a-SiO₂ functionalized with OH at 4.1 groups/nm², C atom (in C6H16HfN2; bonded to 3 H and C; one of 2 alike) of the adsorbed product of the step O-H* + O-Hf(NEtMe)3* → (O)2Hf(NEtMe)2* + HNEtMe (earlier: Hf(NEtMe)4 binds at O-H and loses NEtMe as HNEtMe), coverage = 0.69/nm2; HSE06 ΔSCF on r²SCAN+rVV10 geometries (remark: not checked against measurements; one small patch, and a learned potential made the glass; the surface is metastable, as it has a lower form; the product may have lower forms); core-level C 1s binding-energy shift (relative to C bonded to 3 H and C in gaseous Hf(NEtMe)4) -0.29 eV
amorphous InGaZnO₄ with 6.9 OH per 100 Å² of surface, reaction HfCl4 → HfCl3* + Cl*, 1.16 nm² periodic slab, gas held at 10 Pa; transition-state theory on r²SCAN+rVV10 (remark: this method missed its lab check on sticking probabilities; a lower path may exist; an unconfirmed saddle; one patch of a glass that a learned potential made; other bonds change too; the slab has a lower form; with estimated vibrations); log10 of the reverse rate constant in s⁻¹ (250 °C) -1.1
monoclinic hafnium oxide [P2₁/c], Ru_Hf defect, charge -3, spin 1/2, about C1 symmetry, nucleus: O with 3 Hf at 2.04 to 2.13 Å, 3.14 Å from the atom with the most spin; r²SCAN on HSE06 geometries (remark: this charge is never the stable one; the sign means little, as η is near 1); quadrupole coupling eQVzz/h of ¹⁷O 0.71 MHz